With DFT-r2SCAN, we obtain for an O atom (bonded to 5 Zn; to 4 Zn without the defect; 2.49 Å from the defect) at interstitial H (charge -1; as H on metal; nearest metals Zn at 1.6 Å, Zn at 1.7 Å, Zn at 2.0 Å, Zn at 2.7 Å and Zn at 3.4 Å) in amorphous gallium zinc oxide with an atomic Ga:Zn ratio of 1:2 (remark: not checked against measurements; a learned potential made the glass; usually not the lowest form at this charge; without the cell's charged background, about 0.2 eV higher per unit of positive charge; with the core hole its sign may differ) an initial-state O 1s core-level binding energy shift relative to the O average in the defect-free film of -0.60 eV and an initial-state contribution to the O 1s binding energy shift, referenced to the same atom with no defect present of -0.60 eV. Calculations on the carbon-carbon pair (CB–CN) in c-boron nitride (charge state 0, C_3v symmetry) with DFT-r2SCAN yield a bond length r(C–C) in the defect center of 1.495 angstrom and a net spin magnetic moment of 0 Bohr magnetons. With r2SCAN+rVV10, we obtain for the band of the O-H stretch of weakly hydrogen-bonded OH bonded to Si (the higher in wavenumber of 2 such; one mode per cell) at the reacting site before the step O-SiMe3* + AlMe2(OiPr) → O-AlMe(OiPr)* + SiMe4 (earlier: SiMe3(NMe2) binds at O-H and loses NMe2 as HNMe2) on α-cristobalite SiO2(101) with 4.9 single silanols per nm² (1.6 nm² cell) (remark: not checked against measurements) an out-of-plane IR intensity per cell of 1.7 km/mol. Calculations on a silicon monovacancy near the interface of HfO2 with the (001) face of silicon (1.6 Å into the Si from interface 2, the lower (001) face of Si against HfO2, at a site bonded to 4 Si) with DFT-HSE06 (remark: one site in one model) yield a total spin moment in charge state -2 of 0.00 Bohr magnetons and a d(Si–Si), shortest across the vacancy in the -2 charge state of 2.96 angstrom. With rev-vdW-DF2, we obtain for the reaction Al(CH3CH(CH2)CH3)(EtCp)* → Al(EtCp)* + CH3CH(CH2)CH3* on Al/Ru-terminated RuAl(110) (remark: this method puts whole depositions too far uphill; an adsorbate's ring lies on the surface, and has nearly left its metal) a ΔEr (each adsorbed species calculated separately) of 0.01 eV. With r2SCAN ΔSCF, we obtain for the O atom (of those within 4 Å) whose 1s level changes most at an O vacancy holding one H (charge +1) in amorphous In-Ga oxide (In:Ga = 3:1) (remark: not checked against measurements; a learned potential made the glass; some sites aren't minima in HSE06; some sites include a lasting rearrangement of the glass) an intersite spread in the chemical shift of the O 1s photoelectron binding energy (1σ, 24 sites) of 0.36 eV. Calculations on the reaction Ti-O + NH3 → Ti-NH2 + H-O of one molecule with one Ti-O bond in amorphous SrTiO3 network (at one 1.92 Å bond picked as typical, with the attacked Ti bonded to 5 O, and the leaving O to 3 Ti and 2 Sr at angles of 84°, 92°, 102° and 114° to the bond) with PBE0-D3(BJ) on r2SCAN+rVV10 geometries (remark: a learned potential made the glass; the attacked bond doesn't fully break) yield a calculated Eg(Γ) at the transition state of 5.47 eV and a calculated Γ-point band gap of the product supercell of 5.47 eV. Calculations on [TiCl(OH)(H2O)4]²⁺(aq) + H⁺(aq) + e⁻ ⇌ [TiCl(H2O)5]²⁺(aq) with r2SCAN-D4/SMD//B3LYP-D4 with no outer waters (remark: the same calculation in ωB97M-V/SMD missed its lab check; the method's mean absolute error on like measurements is 0.26 V) yield an E⁰ vs. standard hydrogen electrode of 0.11 V. Calculations on iron at an interstitial site (Fe_i) in beta-trisilicon tetranitride (defect conc. 1E20/cm³, zero charge, 2 unpaired e⁻, directional avg.) with PBEsol (partly with r2SCAN force constants) + T-matrix and Boltzmann transport (remark: the same calculation in r2SCAN missed its lab check; leaves out scattering by the defect's spin or reorientation; may not be converged in the phonon mesh; this method makes the pure crystal's conductivity far too high; a defect's relative effect may be much too large; rough, as an atom is too loosely held to be harmonic) yield a lattice thermal conductivity reduction at 300 K of 41 %. With DFT-PBEsol, we obtain for an ordered alloy with chromium at a site fraction x = 1/16 on the tungsten sublattice of wolfram (space group Im-3m, #229) (uncharged W15Cr ordered cell, symmetry Pm-3m) an average lattice parameter a referred to the host unit cell of 3.137 angstrom. With HSE06-D3(BJ)//r2SCAN+rVV10, we obtain for the reaction Ga* + 3 F* + 3 C2H6(g) → Ga(C2H5)3(g) + 3 HF(g) at the added Ga atom (originally bonded to 6 F) on GaF3(01-12) carrying one additional GaF3 formula unit (2.01 nm² surface cell) (remark: r2SCAN+rVV10 missed its lab check on which materials etch) an energy change of the overall reaction per etched atom of 5.38 eV. Calculations on La on Hf's site in HfZrO4 (space group Pc) (net spin 2 μB at charge +1 and 1 μB at charge 0) with HISS (remark: the same atoms are lower as another defect; such values missed their lab check) yield an Eem^vert (e⁻ capture, initial q = +1) of 3.96 eV. Calculations on AlCl3 adsorbed on the mixed aluminum/iridium-terminated (110) face of IrAl already covered with 7.8 chlorine atoms per square nanometer (surface cell area 1.02 nm²) with r2SCAN+rVV10//rev-vdW-DF2 (remark: the same calculation in rev-vdW-DF2 missed its lab check on clean surfaces; an adsorbed state may be short-lived; it may split as it lands) yield an adsorption energy, with more negative values meaning stronger binding of 0.52 eV and an adsorption energy penalty vs. the clean surface (positive = weaker binding) of 2.81 eV. With rev-vdW-DF2//r2SCAN+rVV10, we obtain for the reaction O-AlBr2* + H2O → O-AlBr(OH)* + HBr (co-reactant's ligand exchange; following O-H* + AlBr3 → O-AlBr2* + HBr; the grafted Al is bonded to one O and two OH of the surface) on hydroxylated α-Al2O3(0001) surface (15.3 bridging OH nm⁻²) (1.37 nm² surface cell) (remark: not checked against measurements) an adsorption energy before reaction, E(adsorbed) − E(separated) of -0.69 eV. Calculations on Ca/Zr co-substituted wurtzite AlN with cation-site fractions of 8.33% Ca and 8.33% Zr (film orientation (0001), -1% biaxial strain, single quasi-random Al40Ca4Zr4N48 supercell, lowest unconstrained path located for switching 48 formula units) with HSE06 on r2SCAN+rVV10 geometries yield a calculated band gap Eg (at the transition state) of 3.68 eV. Calculations on the reaction Ni(CH2CHCH2)(Cp)* → Ni(CH2CHCH)(Cp)* + H* on Al/Ni-terminated NiAl(110) precovered with 10.7 H per nm² (surface cell area 0.94 nm²) with harmonic transition-state theory on rev-vdW-DF2 (remark: this method missed its lab check on clean surfaces' barriers; the barrier may be too high, as the path starts above the reactants' lowest state; may be too fast, as any rise to the separated fragments isn't counted) yield a log₁₀ of the forward rate constant kf (s⁻¹) at 200 °C of -0.9, a log₁₀ of the forward rate constant kf (s⁻¹) at 300 °C of 1.2, a log₁₀ of the forward rate constant kf (s⁻¹) at 400 °C of 2.8 and a decadic logarithm of the reactive sticking coefficient at 300 °C in the absence of blocking by the layer of -11.1. Calculations on Hf0.5Zr0.5O2 in the tetragonal P42/nmc phase with 3.12% silicon and 3.12% cerium substitution on the cation sublattice (no applied stress, one SQS realization with cell contents Hf15Zr15SiCeO64) with DFT-PBEsol (remark: not checked against measurements; the tetragonal cell is distorted, and is tetragonal only on average) yield a direction-averaged optical permittivity of 5.37. With HSE06 ΔSCF on r2SCAN geometries, we obtain for a Ga atom (neighbours O at 1.81, 1.82 and 1.88 Å; H at 1.66 Å; nearest metal Zn at 2.93 Å; 1.66 Å from the defect) at an O vacancy holding two H (charge +2; as one H on metal and a hydroxyl; the missing O was bonded to 2 Ga and 1 Zn; nearest metals Zn at 1.7 Å, Ga at 1.8 Å, Ga at 3.0 Å, Ga at 3.1 Å and Ga at 3.6 Å) in amorphous gallium zinc oxide with an atomic Ga:Zn ratio of 1:1 (remark: not checked against measurements; a learned potential made the glass; includes a lasting rearrangement of the glass; without the cell's charged background, about 0.2 eV higher per unit of positive charge) a ΔBE(Ga 2p) relative to the Ga mean in the defect-free film of 0.48 eV. With rev-vdW-DF2//r2SCAN+rVV10, we obtain for the reaction H(g) → H(surface) on initially bare Ru(10-10), after adsorbing 6.5 H per nm² (0.92 nm² cell) (remark: r2SCAN+rVV10 missed its lab check; its electronic state is in doubt; r2SCAN+rVV10's magnetism here may be an artefact) an average reaction energy from zero to this coverage of -3.00 eV. With DFT (LDA), we obtain for polar Pca2₁ ZrO2 with cation-site fractions of 6.25% Sr and 12.5% Nb (no applied stress, one SQS realization with cell contents Zr26Nb4Sr2O64) (remark: not checked against measurements) a direction-averaged optical permittivity of 5.62. Calculations on Ga on As's site next to a vacancy of As in zinc-blende GaAs (space group F-43m) (charge +2, spin 1/2, about Cs symmetry, nucleus: As with 4 Ga at 2.44 to 2.47 Å, 3.99 Å from the atom with the most spin, mean of 2 alike) with DFT-HSE06 (remark: probably depends on the cell's size; the isotropic part lacks core polarization; in a test radical the isotropic part was over 25% off the all-electron value) yield an isotropic part of the ⁷⁵As hyperfine interaction of 45.6 MHz and a ⁷⁵As anisotropic HFCC (A∥ − A_iso)/2 of 26.7 MHz. With a mean-field microkinetic model on RPBE//rev-vdW-DF2 (worse than guessing on published processes), we obtain for thermal ALD of Cu on Cu(111) from Cu(P(CH3)3)Cp, then HI, then H2 (doses: 10 Pa for 2 s then 100 Pa for 10 s then 100 Pa for 10 s, with 5 s purges) (remark: this model missed its lab check; the precursor already loosens a ligand as it lands; the model has no sink for the precursor's carbon, so any that stays limits growth; etching; that may be false, as this functional puts deposition too far uphill; etching may be this functional's error) a net Cu loading per cycle at T = 300 °C of -4.6 atoms/nm² and a net Cu loading per cycle at T = 400 °C of -260 atoms/nm². Calculations on an O atom (neighbours Ga at 1.91 Å (which has 4 O), Ga at 1.97 Å (5 O), In at 2.23 Å (5 O), In at 2.26 Å (5 O); 2.9 Å from the defect) at an O vacancy (charge +2; the missing O was bonded to 2 In and 1 Ga; nearest metals Ga at 1.8 Å, In at 2.5 Å, In at 2.6 Å, In at 2.9 Å and In at 3.4 Å) in amorphous In-Ga oxide (In:Ga = 2:1) (1 eV broadening, energy scale calibrated to ZnO's measured peak) with r2SCAN with half a core hole (remark: not checked against measurements; a learned potential made the glass; includes a lasting rearrangement of the glass) yield an O K-edge σ_abs at peak 1 of 4 of 1.42 Mb, a σ_peak (O K-edge, 2nd of 4 peaks) of 0.78 Mb, an O K-edge absorption cross section at the 3rd of 4 peaks of 0.75 Mb and an O K-edge XAS peak cross-section (peak 4 of 4) of 0.55 Mb. With HSE06 on r2SCAN geometries, we obtain for an O atom (bonded to 1 In, 1 Ga and 1 Zn; 3.02 Å from the defect) at an O vacancy with one H 2.8 Å away (charge -1; as H on metal; the missing O was bonded to 2 Ga and 2 Zn; the metals nearest to the vacant site are Ga at 1.5 Å, Ga at 1.6 Å, Zn at 2.5 Å, Zn at 2.8 Å and Ga at 3.6 Å) in low-density amorphous InGaZnO4 (5.24 g/cm³) (remark: such values missed their lab check; a learned potential made the glass; metals trap two of the electrons, and in HSE06 such forms are almost never as stable as charge +1; the sign means little, as η is near 1) a ¹⁷O quadrupole coupling C_Q (eQV_zz/h) of -4.41 MHz. Calculations on the Si(NH2)(OH)2-NHSiH3 + N(CH3)4⁺/OH⁻ reaction in water (Si–N cleavage, silicon nitride cluster model) (associative route in 1 M pre-associated etchant with 3 extra explicit solvent waters) with ωB97M-V/SMD//B3LYP-D4 (remark: this method missed its lab check) yield a ΔEel(separated reactants → reactant complex) of -82.3 kJ mol⁻¹, an electronic energy change from the isolated reactants to the first TS (silicon–oxygen bond formation and hydrogen transfer) of -25.1 kJ mol⁻¹, a ΔE_elec of the first intermediate (adduct) vs. separated reactants of -68.6 kJ mol⁻¹, an electronic energy ΔE of the second TS (transfer of 2 H) measured from the separated reactants of -40.1 kJ mol⁻¹, an electronic energy of the adduct intermediate IM2 with respect to the separated reactants of -86.7 kJ mol⁻¹ and an electronic energy of the third transition state relative to the separated reactants, Si-N breaks and 2 H transfers of -24.4 kJ mol⁻¹. With r2SCAN on r2SCAN+rVV10 geometries, we obtain for a Cl atom (bonded to 2 Hf of the surface) of reacted SiCl4 (split into Cl3Si (on Hf and O) and Cl (on Hf)) on clean monoclinic HfO2(001) slab (0.95 nm⁻² coverage) (remark: the surface is metastable, as it has a lower form; includes a rearrangement of the slab; other products may be lower) a Bader effective charge of chlorine in the ground state of -0.70 e, a Cl Bader charge (core-hole state, incl. hole charge) of 0.03 e and a Bader electrons gained by the adsorbate upon core-hole creation (overestimates the charge transfer) of 0.21. Calculations on decomposition of SiH3N(CH3)2* to N(CH3)2* + SiH3* on t-MoSi2(112) with Si termination and a precoverage of 19.4 Mo/nm² (surface cell area 1.24 nm²) with harmonic transition-state theory on RPBE//rev-vdW-DF2 (remark: the barrier may be too high, as the path starts above the reactants' lowest state; the surface itself rearranges; the layer rearranges into a higher form than its reference, and a lower one may exist; may be too fast, as any rise to the separated fragments isn't counted) yield a log10 of the reaction probability per gas-surface collision at 300 °C of 0.0. Calculations on the reaction H* + Br* → HBr(g) (recombinative desorption) at neighbouring atoms of two dimers in one row (Ge-H and Sn-Br) on otherwise unpassivated Ge(001)-(2×1) (2.56 nm² surface cell) with HSE06-D3(BJ)//r2SCAN+rVV10 (remark: not checked against measurements) yield an E_rxn to fully separated products of 1.84 eV. Calculations on interstitial Pd in zinc-blende GaSb (space group F-43m) with DFT-HSE06 yield a distance between Pd and its nearest neighbor Ga in the 0 charge state of 2.53 angstrom. With LAK on r2SCAN geometries, we obtain for an O atom (bonded to 1 In and 2 Ga; 2.63 Å from the defect) at interstitial H (charge -1; as H on metal; nearest metals Ga at 1.6 Å, In at 2.3 Å, Ga at 3.0 Å, In at 3.1 Å and Ga at 3.2 Å) in amorphous indium gallium oxide with an atomic In:Ga ratio of 1:5 (remark: such values missed their lab check; a learned potential made the glass; usually not the lowest form at this charge) a ¹⁷O quadrupole coupling C_Q (eQV_zz/h) of 4.18 MHz. With DFT-HSE06, we obtain for the calcium-calcium pair (CaAl–CaAl) in wurtzite aluminium nitride (charge +1, spin 3/2, about C1 symmetry, nucleus: N with 2 Al at 1.85 to 1.86 Å and 2 Ca at 2.22 to 2.28 Å, with the most spin) (remark: the ground state is unsure) a ¹⁴N HFC principal value Aii (lowest in magnitude) of -6.30 MHz, a nitrogen-14 hyperfine interaction tensor eigenvalue with the middle absolute value of -6.69 MHz, a largest-magnitude principal component of the nitrogen-14 hyperfine interaction of 29.5 MHz and a core spin-polarisation contribution to the ¹⁴N Fermi contact term of -12.0 MHz. Calculations on the etch step (*Si)2(*SiI)SiI + HCl(g) → (*Si)2SiICl + *SiHI (HCl breaking the Si-Si dimer bond) on (2×1) Si(100) with one iodine atom chemisorbed on each atom of the surface dimers (1.18 nm² surface cell) with r2SCAN+rVV10 (remark: includes the strain of a crowded layer) yield a Si-Cl distance at the transition state (a bond that the reaction forms) of 3.04 Å, a Si-H distance at the transition state (a bond that the reaction forms) of 1.78 Å, a chlorine–hydrogen separation in the transition state for the bond that breaks of 1.80 angstrom, a TS bond distance of the Si–Si bond cleaved in the reaction of 2.84 angstrom and a TS imaginary frequency (lower bound) of 690 cm-1.